Calculated properties

## dehydroxylated α-quartz SiO2(0001) with siloxane bridges, etch step (*O)3SiF + HF(g) → (*O)2SiF2 + *OH (HF breaking the Si-O back bond; once the site has reacted with 1 HF), simulation cell of 1.44 nm²
transition-state theory on rev-vdW-DF2//r²SCAN+rVV10 results
remark: r2SCAN+rVV10 missed its lab check on barriers
log10 of the reaction rate per free site in s⁻¹ from the gas phase at 1 Torr and 25 °C: -10.9
log10 of the reaction rate per free site in s⁻¹ from the gas phase at 1 Torr and 250 °C: -5.2
log10 of the reaction rate per free site in s⁻¹ from the gas phase at 1 Torr and 600 °C: -2.1
decadic logarithm of the barrier-crossing rate constant in s⁻¹ from the adsorbed state at 25 °C: -5.7
decadic logarithm of the barrier-crossing rate constant in s⁻¹ from the adsorbed state at 250 °C: 1.7
decadic logarithm of the barrier-crossing rate constant in s⁻¹ from the adsorbed state at 600 °C: 5.6